## Ag2In2GeSe6 in Cc, #9, elements: Ge and In
r²SCAN results
lowest Ge–In antisite pair formation energy: 1.18 eV